Calculated properties

HSE06 ΔSCF on r2SCAN+rVV10 geometries gives a C atom (bonded to 2 O and C) of intact adsorbed acetic acid on bare (110) face of In$_{0.5}$Ga$_{0.5}$As (coverage 0.69 per nm²) (remark: not checked against measurements; the alloy is an ordered stand-in; less sure, as electrons probably drifted into a level that the hole pulls down) a C 1s core-level shift (CLS) from the line of C with bonds to 2 O and to C in gas-phase AcOH of -1.57 eV. LAK on r2SCAN geometries gives an O atom (bonded to 1 In, 1 Ga and 1 Zn at 1.82 to 2.08 Å) in amorphous In-Ga-Zn oxide (In:Ga:Zn = 1:4:1) (defect-free, quenched sample 8) (remark: such values missed their lab check; a learned potential made the glass) a NQCC C_Q for ¹⁷O of 4.51 MHz. PBEsol ΔSCF on r2SCAN geometries gives Mg on Al's site next to Si on Al's site in alpha-Al2O3 (R-3c) (charge 0, atom: O with 1 Si at 1.84 Å, 2 Al at 1.84 to 1.89 Å and 1 Mg at 2.11 Å, 1.8 Å from the defect) (remark: such values missed their lab check) an O 1s core-level binding energy shift from the defect-free crystal of 0.12 eV. LAK on r2SCAN geometries gives a Zn atom (bonded to 4 O at 1.94 to 2.17 Å) in amorphous In-Zn mixed oxide with a molar In-to-Zn ratio of 1:3 (defect-free, quenched sample 5) (remark: such values missed their lab check; a learned potential made the glass) a ⁶⁷Zn quadrupole coupling C_Q (eQV_zz/h) of 27.2 MHz. RPBE//rev-vdW-DF2 predicts that the reaction Al(N(CH3)2)2(CH3)* → Al(N(CH3)2)(CH3)* + N(CH3)2* on Al-terminated Al3Ti(110) precovered with 8.6 C per nm² (1.4 nm² cell) (remark: the layer has a lower arrangement that the search missed; the surface itself rearranges; counts from the reactant's rearranged layer; may include a further rebuilding of the surface; it binds differently on the clean surface) has a difference in gas-referenced transition-state energy between the covered and clean surfaces (covered − clean) of -1.84 eV. B3LYP-D4/C-PCM with 12 explicit outer waters predicts that the neutral complex [Sb(C$_2$H$_3$O$_2$)$_2$(OH)(H$_2$O)] in water (seesaw, singlet, ligand bound by 2 carboxyl O; ligand, in any protonation state: acetate) has an average bond distance between Sb and the carboxyl O of the ligand of 2.147 Å, an average Sb–O(hydroxide) bond length of 2.002 Å, an average antimony–water bond length of 2.404 Å, a n$_{HB}$ donated to outer-shell waters of 3 and a number of hydrogen bonds donated to the solute by outer-shell water molecules of 5. r2SCAN with semicore states predicts that an O atom (bonded to 2 In and 2 Ga at 1.95 to 2.25 Å) in amorphous In-Ga mixed oxide with a molar In-to-Ga ratio of 1:5 (defect-free, quenched sample 4) (remark: such values missed their lab check; a learned potential made the glass) has a NQCC C_Q for ¹⁷O of 2.59 MHz. r2SCAN+rVV10 on rev-vdW-DF2 geometries gives an ordered monolayer of the phosphonic acid C11H25O3P (R-PO(OH)2 → RPO3H* + ½ H2, R = undecyl) on bare Au(111) (3.43 molecules per nm², 1 per cell) (remark: this kind of calculation missed its lab check; such changes were mostly too negative; without the herringbone reconstruction) a work-function modification Δϕ due to the coating of -0.62 eV. RPBE gives hydrogen at a Σ = 27 (115)[1$\bar{1}$0] symmetrical tilt boundary in an fcc copper bicrystal (one solute atom per 1.00 nm²) (remark: only its sign in r2SCAN was checked against measurements) a change in ideal work of separation per segregant atom, Rice-Wang thermodynamic model, segregant at its most favourable site on either fracture surface (negative if embrittling) of -0.55 eV. HSE06 ΔSCF on r2SCAN+rVV10 geometries gives a P atom (in Cl2P; bonded to 2 Cl, and to O of the surface) of reacted PCl3 (split into Cl2P (on Hf and O) and Cl (on Hf)) on clean m-HfO$_2$($\bar{1}$11) (coverage 0.76 per nm²) (remark: its lab check passed, but had no case like this; other products may be lower) a P 2p3/2 core-level binding energy (CLBE, from the surface's pre-adsorption vacuum level, aligned to one measured peak) of 138.88 eV. DFT-PBEsol predicts that Cr substituting for Al at the Σ3 (111)[1-10] symmetric tilt grain boundary in CsCl-type RhAl (one solute atom per 0.61 nm²) (remark: not checked against measurements; the fracture surfaces are metastable) has a change in ideal work of separation per segregant atom, Rice-Wang thermodynamic model, segregant at its most favourable site on either fracture surface (negative if embrittling) of -0.40 eV. r2SCAN+rVV10 on rescaled r2SCAN geometries gives P trapped at a vacancy of Si in Ni3Si (Pm-3m) (remark: not checked against measurements; the small cell strains the interstitial, raising its energy) a log10 of the vacancy concentration per host atom required to trap 50% of the P at 100 °C of -85.2, a log10 of the vacancy concentration per host atom required to trap 50% of the P at 400 °C of -47.3 and a log10 of the vacancy concentration per host atom required to trap 50% of the P at 800 °C of -29.7. transition-state theory on r2SCAN+rVV10 gives the etch step (*Ge)(*Si)(*SiH)Ge(OH) + H2O(g) → (*Si)(*SiH)Ge(OH)2 + *GeH (H2O breaking the Ge-Ge back bond) on H-covered Si$_{0.5}$Ge$_{0.5}$(100) surface (2×1, 1 H on each dimer atom) (at the Ge that starts bonded to O at 1.81, Si at 2.40, Si at 2.47 and Ge at 2.45 Å, whose 2.45 Å bond breaks, 1.22 nm² cell) (remark: this method missed its lab check on barriers; one random arrangement of the alloy) a log10 of the forward rate per vacant site (s⁻¹) from the gas at a reactant partial pressure of 1 Torr and 25 °C of -18.4, a log10 of the forward rate per vacant site (s⁻¹) from the gas at a reactant partial pressure of 1 Torr and 250 °C of -9.9, a log10 of the forward rate per vacant site (s⁻¹) from the gas at a reactant partial pressure of 1 Torr and 600 °C of -5.2, a common logarithm of the rate coefficient in s⁻¹ for crossing the barrier from the adsorbed state at 25 °C of -16.4, a common logarithm of the rate coefficient in s⁻¹ for crossing the barrier from the adsorbed state at 250 °C of -4.7 and a common logarithm of the rate coefficient in s⁻¹ for crossing the barrier from the adsorbed state at 600 °C of 1.6. DD-r2SCAN predicts that Hf on In's site next to interstitial F in InGaZnO4 (P2/m) (with its cations ordered, on the In site with 6 O neighbours at a mean 2.19 Å, net spin 1 μB at charge +1 and 0 μB at charge 0, in a metastable form at charge 0) has a trap level E$_t$ − E$_v$ (1+/0) of 1.96 eV and a trap depth E$_c$ − E$_t$ (1+/0) of 2.13 eV. r2SCAN+rVV10 predicts that the band of the symmetric C-H stretch of CH3 bonded to Si (3 modes per cell) at the reacting site before the step O-SiMe3* + ZnEt2 → O-ZnEt* + SiMe3Et (earlier: SiMe3(NMe2) binds at O-H and loses NMe2 as HNMe2) on hydroxylated (101) face of α-cristobalite SiO$_2$ with 4.9 OH nm⁻² present as single silanols (1.6 nm² cell) has an average length of the bonds undergoing the stretching vibration of 1.095 Å and a Cartesian force constant of the bonded pair projected onto the bond axis of 30.0 eV/Å². r2SCAN+rVV10 predicts that an O adatom on Al(110) has a shortest adatom–Al bond length at the global-minimum site of 1.81 Å, an adatom z coordinate at its ground-state site, with the clean surface's topmost atom at z = 0 of 0.43 Å, an atoms-in-molecules (AIM) charge at the lowest-energy site of -1.84 e and a size of the adatom's Hirshfeld spin moment at its lowest-energy binding site of 0.00 μ_B.